[r2SCAN] YPtPdIn [No. 216]: DOS near EF (about ±0.2 eV) = 0.449 states/eV per atom, Fermi-surface average of vF = 7.505 10⁵ m/s, unscreened plasma energy averaged over polarisation directions = 6.004 eV, ρ × λ (directional average) = 10.63 10⁻¹⁶ Ω m²
[HSE06] Rh2CdGa3 [Fmmm]: DOS near EF (about ±0.2 eV) = 0.356 states/eV per atom, arithmetic mean of the Voigt and Reuss shear moduli = 52.31 GPa, Hill Young's modulus EH = 137.5 GPa, polycrystalline Poisson's ratio ν (Hill average) = 0.314, longitudinal wave velocity of the polycrystalline aggregate = 4.867 km s⁻¹, transverse elastic wave velocity in the polycrystal = 2.533 km s⁻¹
[LDA] Pd4S [No. 114], +2% uniaxial strain along [110]: DOS near EF (about ±0.2 eV) = 0.548 states/eV per atom
[rMS-RPBEl] Pt2RhZn [Pmm2]: DOS near EF (about ±0.2 eV) = 1.173 states/eV per atom, Fermi-surface average of vF = 2.708 10⁵ m/s
[WC] NbSiC [No. 129]: DOS near EF (about ±0.2 eV) = 0.464 states/eV per atom
[MS-PBEl] LaIr2SiAs [No. 107]: DOS near EF (about ±0.2 eV) = 0.351 states/eV per atom
[SCAN] MgPtPdSi [No. 47]: DOS near EF (about ±0.2 eV) = 0.383 states/eV per atom, Fermi-surface average of vF = 7.241 10⁵ m/s
[r2SCAN] Ag4SnSb [P4/mmm], +1.5% biaxial strain in the (110) plane, other dimensions held: DOS near EF (about ±0.2 eV) = 0.345 states/eV per atom, elastic strain energy = 5.037 meV atom⁻¹, direction-averaged in-plane stress σip (positive for tension) = 2.472 GPa
[vdW-DF-C09] In2NAs [No. 160]: DOS near EF (about ±0.2 eV) = 0.184 states/eV per atom, Fermi-surface average of vF = 3.906 10⁵ m/s
[HISS] Ga2NP [No. 160]: DOS near EF (about ±0.2 eV) = 0.019 states/eV per atom
[LDA] LuNi [No. 221], on the lattice of ScNi: DOS near EF (about ±0.2 eV) = 0.553 states/eV per atom, Fermi-surface average of vF = 6.961 10⁵ m/s, maximum spin magnetic moment on a single atom = 0.000 μ_B
[rVV10] ScInSb2Te6 [R3m], on the lattice of ScBiSb2Te6: DOS near EF (about ±0.2 eV) = 0.251 states/eV per atom